First-principles data

one N atom replacing one O atom in a-InGaZnO<sub>4</sub> at a reduced density of 5.24 g/cm³, on O site, pre-defect bond distances to Ga/Zn/In = 1.91/1.95/2.17 Å / HISS (remark: a learned potential made the glass; not checked against measurements, and a related check on crystals missed; a single hole may be bound too weakly; one site in one model) / effective correlation energy U: 1.03 eV
interstitial H near the interface of SiO2 on 4H-SiC(1-100), 0.1 Å into the 4H-SiC from interface 1, bonded to 1 O at charge +1, bonded to 1 O at charge -1 / r2SCAN (remark: one site in one model; the H stays a proton, with its electrons on the stack's own atoms; its depth differs with its charge; the same calculation in HSE06 missed its lab check) / effective correlation energy U (charge 0): 0.47 eV